Computed values

| compound | case | functional | remark | mean initial-state O 1s binding-energy shift (relative to the same atoms without the defect) [eV] |
|---|---|---|---|---|
| amorphous Ga2O3 | 11 O atoms (those within 4 Å of the defect) at an O vacancy (charge +2; the missing O was bonded to 3 Ga; nearest metals Ga at 1.4 Å, Ga at 2.0 Å, Ga at 2.3 Å, Ga at 2.7 Å and Ga at 3.3 Å) | DFT (r2SCAN) | not checked against measurements; a learned potential made the glass; without the cell's charged background, about 0.2 eV higher per unit of positive charge | -0.11 |
| amorphous gallium zinc oxide with an atomic Ga:Zn ratio of 1:5 | 12 O atoms (those within 4 Å of the defect) at an O vacancy holding one H (charge +1; as H on metal; the missing O was bonded to 4 Zn; nearest metals Zn at 1.6 Å, Zn at 2.0 Å, Zn at 2.1 Å, Zn at 2.9 Å and Zn at 3.5 Å) | DFT (r2SCAN) | not checked against measurements; a learned potential made the glass; without the cell's charged background, about 0.2 eV higher per unit of positive charge | -0.03 |
| amorphous gallium zinc oxide with an atomic Ga:Zn ratio of 1:2 | 11 O atoms (those within 4 Å of the defect) at an O vacancy holding one H (charge +1; as H on metal; the missing O was bonded to 2 Ga and 1 Zn; nearest metals Ga at 2.1 Å, Zn at 2.3 Å, Ga at 2.4 Å, Ga at 3.0 Å and Zn at 3.2 Å) | DFT (r2SCAN) | not checked against measurements; a learned potential made the glass; includes a lasting rearrangement of the glass; without the cell's charged background, about 0.2 eV higher per unit of positive charge | 0.09 |
| amorphous In-Zn oxide (In:Zn = 1:5) | 13 O atoms (those within 4 Å of the defect) at interstitial H (charge -1; as H on metal; nearest metals Zn at 1.7 Å, Zn at 1.7 Å, Zn at 2.9 Å, Zn at 3.1 Å and Zn at 3.2 Å) | DFT (r2SCAN) | not checked against measurements; a learned potential made the glass; usually not the lowest form at this charge; without the cell's charged background, about 0.2 eV higher per unit of positive charge | -0.08 |
| amorphous oxide with a metal composition of In:Ga:Zn = 2:3:1 | 9 non-hydroxyl O atoms (those within 4 Å of the defect) at interstitial H (charge +1; as a hydroxyl; nearest metals Ga at 2.5 Å, In at 2.6 Å, Zn at 2.7 Å, In at 2.8 Å and Ga at 2.8 Å) | DFT (r2SCAN) | not checked against measurements; a learned potential made the glass; without the cell's charged background, about 0.2 eV higher per unit of positive charge | 0.13 |
| amorphous gallium zinc oxide with an atomic Ga:Zn ratio of 2:1 | 11 O atoms (those within 4 Å of the defect) at an O vacancy (charge 0; the missing O was bonded to 3 Ga; nearest metals Ga at 1.4 Å, Ga at 1.9 Å, Ga at 2.7 Å, Zn at 3.2 Å and Ga at 3.5 Å) | DFT (r2SCAN) | not checked against measurements; a learned potential made the glass | -0.34 |
| amorphous oxide with a metal composition of In:Ga:Zn = 1:1:4 | 14 O atoms (those within 4 Å of the defect) at an O vacancy holding two H (charge 0; as two H on metals; the missing O was bonded to 1 In, 1 Ga and 2 Zn; nearest metals Ga at 1.8 Å, Zn at 2.1 Å, In at 2.4 Å, Zn at 2.6 Å and Ga at 3.3 Å) | DFT (r2SCAN) | not checked against measurements; a learned potential made the glass | -0.01 |
| amorphous oxide with a metal composition of In:Ga:Zn = 1:1:2 | 13 O atoms (those within 4 Å of the defect) at an O vacancy (charge 0; the missing O was bonded to 1 In and 2 Zn; nearest metals Zn at 1.6 Å, Zn at 1.6 Å, In at 2.1 Å, Zn at 2.8 Å and In at 3.0 Å) | DFT (r2SCAN) | not checked against measurements; a learned potential made the glass | 0.01 |
| amorphous oxide with a metal composition of In:Ga:Zn = 3:1:2 | 12 O atoms (those within 4 Å of the defect) at an O vacancy (charge +2; the missing O was bonded to 2 In, 1 Ga and 1 Zn; nearest metals In at 2.0 Å, Ga at 2.1 Å, In at 2.6 Å, Zn at 2.8 Å and Zn at 3.2 Å) | DFT (r2SCAN) | not checked against measurements; a learned potential made the glass; includes a lasting rearrangement of the glass; without the cell's charged background, about 0.2 eV higher per unit of positive charge | 0.35 |
| amorphous In-Ga oxide (In:Ga = 2:1) | 12 non-hydroxyl O atoms (those within 4 Å of the defect) at interstitial H (charge -1; as a hydroxyl; nearest metals Ga at 2.4 Å, In at 2.7 Å, In at 2.8 Å, Ga at 2.8 Å and In at 3.0 Å) | DFT (r2SCAN) | not checked against measurements; a learned potential made the glass; it may ionize in a larger cell; metals trap two of the electrons, and in HSE06 such forms are almost never as stable as charge +1; without the cell's charged background, about 0.2 eV higher per unit of positive charge | -0.18 |
| amorphous oxide with a metal composition of In:Ga:Zn = 2:1:3 | 10 non-hydroxyl O atoms (those within 4 Å of the defect) at interstitial H (charge -1; as a hydroxyl; nearest metals Zn at 2.3 Å, Zn at 2.3 Å, Zn at 2.5 Å, Zn at 2.6 Å and Zn at 2.8 Å) | DFT (r2SCAN) | not checked against measurements; a learned potential made the glass; metals trap two of the electrons, and in HSE06 such forms are almost never as stable as charge +1; includes a lasting rearrangement of the glass; without the cell's charged background, about 0.2 eV higher per unit of positive charge | -0.11 |
| amorphous oxide with a metal composition of In:Ga:Zn = 3:2:1 | 12 O atoms (those within 4 Å of the defect) at interstitial H (charge -1; as H on metal; nearest metals In at 1.8 Å, Ga at 2.4 Å, Ga at 2.9 Å, In at 2.9 Å and Zn at 3.0 Å) | DFT (r2SCAN) | not checked against measurements; a learned potential made the glass; usually not the lowest form at this charge; without the cell's charged background, about 0.2 eV higher per unit of positive charge | -0.07 |
| amorphous In-Ga-Zn oxide (In:Ga:Zn = 2:1:1) | 15 O atoms (those within 4 Å of the defect) at an O vacancy holding one H (charge -1; as H on metal; the missing O was bonded to 1 Ga and 2 Zn; nearest metals Zn at 1.6 Å, Ga at 1.6 Å, Zn at 2.6 Å, Zn at 2.7 Å and Zn at 3.4 Å) | DFT (r2SCAN) | not checked against measurements; a learned potential made the glass; it may ionize in a larger cell; metals trap two of the electrons, and in HSE06 such forms are almost never as stable as charge +1; without the cell's charged background, about 0.2 eV higher per unit of positive charge | -0.13 |
| amorphous indium zinc oxide with an atomic In:Zn ratio of 2:1 | 13 O atoms (those within 4 Å of the defect) at an O vacancy (charge +2; the missing O was bonded to 1 In and 3 Zn; nearest metals Zn at 1.8 Å, Zn at 2.0 Å, In at 2.7 Å, Zn at 2.7 Å and In at 3.3 Å) | DFT (r2SCAN) | not checked against measurements; a learned potential made the glass; without the cell's charged background, about 0.2 eV higher per unit of positive charge | 0.27 |
| amorphous indium gallium oxide with an atomic In:Ga ratio of 1:5 | 13 non-hydroxyl O atoms (those within 4 Å of the defect) at interstitial H (charge -1; as a hydroxyl; nearest metals Ga at 2.2 Å, Ga at 2.3 Å, Ga at 2.3 Å, Ga at 2.6 Å and Ga at 2.7 Å) | DFT (r2SCAN) | not checked against measurements; a learned potential made the glass; metals trap two of the electrons, and in HSE06 such forms are almost never as stable as charge +1; includes a lasting rearrangement of the glass; without the cell's charged background, about 0.2 eV higher per unit of positive charge | -0.03 |
| InGaZnO4 in a low-density amorphous state at 5.53 g/cm³ | 11 non-hydroxyl O atoms (those within 4 Å of the defect) at interstitial H (charge +1; as a hydroxyl; nearest metals Ga at 2.3 Å, Zn at 2.4 Å, Zn at 2.5 Å, Zn at 2.5 Å and Ga at 2.9 Å) | DFT (r2SCAN) | not checked against measurements; a learned potential made the glass; without the cell's charged background, about 0.2 eV higher per unit of positive charge | 0.05 |
| amorphous gallium zinc oxide with an atomic Ga:Zn ratio of 1:1 | 12 non-hydroxyl O atoms (those within 4 Å of the defect) at interstitial H (charge +1; as a hydroxyl; nearest metals Zn at 2.2 Å, Ga at 2.3 Å, Zn at 2.4 Å, Zn at 2.6 Å and Ga at 2.6 Å) | DFT (r2SCAN) | not checked against measurements; a learned potential made the glass; without the cell's charged background, about 0.2 eV higher per unit of positive charge | 0.10 |
| amorphous In-Ga-Zn oxide (In:Ga:Zn = 3:1:1) | 13 O atoms (those within 4 Å of the defect) at an O vacancy (charge 0; the missing O was bonded to 2 In and 1 Ga; nearest metals In at 1.6 Å, Ga at 1.7 Å, In at 2.2 Å, In at 3.1 Å and Zn at 3.5 Å) | DFT (r2SCAN) | not checked against measurements; a learned potential made the glass | 0.02 |
| amorphous In2O3 | 12 non-hydroxyl O atoms (those within 4 Å of the defect) at interstitial H (charge +1; as a hydroxyl; nearest metals In at 2.4 Å, In at 2.6 Å, In at 2.7 Å, In at 2.9 Å and In at 3.0 Å) | DFT (r2SCAN) | not checked against measurements; a learned potential made the glass; without the cell's charged background, about 0.2 eV higher per unit of positive charge | 0.09 |
| amorphous indium gallium oxide with an atomic In:Ga ratio of 1:1 | 12 O atoms (those within 4 Å of the defect) at interstitial H (charge -1; as H on metal; nearest metals Ga at 1.5 Å, Ga at 2.6 Å, Ga at 2.9 Å, In at 2.9 Å and Ga at 3.0 Å) | DFT (r2SCAN) | not checked against measurements; a learned potential made the glass; usually not the lowest form at this charge; includes a lasting rearrangement of the glass; without the cell's charged background, about 0.2 eV higher per unit of positive charge | -0.20 |
| amorphous indium zinc oxide with an atomic In:Zn ratio of 1:2 | 14 O atoms (those within 4 Å of the defect) at an O vacancy holding one H (charge -1; as H on metal; the missing O was bonded to 1 In and 3 Zn; nearest metals Zn at 1.9 Å, Zn at 2.1 Å, In at 2.3 Å, Zn at 2.4 Å and Zn at 2.8 Å) | DFT (r2SCAN) | not checked against measurements; a learned potential made the glass; it may ionize in a larger cell; metals trap two of the electrons, and in HSE06 such forms are almost never as stable as charge +1; without the cell's charged background, about 0.2 eV higher per unit of positive charge | -0.10 |
| amorphous In-Ga-Zn oxide (In:Ga:Zn = 1:4:1) | 14 non-hydroxyl O atoms (those within 4 Å of the defect) at interstitial H (charge -1; as a hydroxyl; nearest metals Ga at 2.4 Å, Ga at 2.5 Å, Ga at 2.6 Å, Ga at 3.0 Å and In at 3.1 Å) | DFT (r2SCAN) | not checked against measurements; a learned potential made the glass; metals trap two of the electrons, and in HSE06 such forms are almost never as stable as charge +1; without the cell's charged background, about 0.2 eV higher per unit of positive charge | 0.01 |
| amorphous In-Ga-Zn oxide (In:Ga:Zn = 10:1:1) | 14 O atoms (those within 4 Å of the defect) at an O vacancy holding one H (charge +1; as H on metal; the missing O was bonded to 3 In and 1 Zn; nearest metals In at 2.2 Å, In at 2.3 Å, Zn at 2.7 Å, In at 2.7 Å and Zn at 3.6 Å) | DFT (r2SCAN) | not checked against measurements; a learned potential made the glass; without the cell's charged background, about 0.2 eV higher per unit of positive charge | 0.09 |
| amorphous In-Ga-Zn oxide (In:Ga:Zn = 1:2:1) | 12 non-hydroxyl O atoms (those within 4 Å of the defect) at interstitial H (charge -1; as a hydroxyl; nearest metals Ga at 2.4 Å, Zn at 2.6 Å, In at 3.0 Å, Ga at 3.1 Å and Ga at 3.5 Å) | DFT (r2SCAN) | not checked against measurements; a learned potential made the glass; it may ionize in a larger cell; metals trap two of the electrons, and in HSE06 such forms are almost never as stable as charge +1; without the cell's charged background, about 0.2 eV higher per unit of positive charge | -0.16 |